DFT results

* 0.5 ML O(3-fold hollow)/W(110)-(2×1), surface W atom (bonded to 2 O and 10 W, and to S of the adsorbate; 1.1 Å below the adsorbate-free surface's top heavy atom) beside reacted EtSH (split into C2H5S (on W) and H (on W)), adsorbate coverage of 0.88 per nm²: r2SCAN+rVV10 (remark: other products may be lower) W-O bond length (min) 2.06 angstrom, longest W-O bond distance 2.10 angstrom, shortest W–W bond length 2.69 angstrom, d_max(W–W) 3.19 angstrom, tungsten–sulfur bond distance to the adsorbate 2.51 angstrom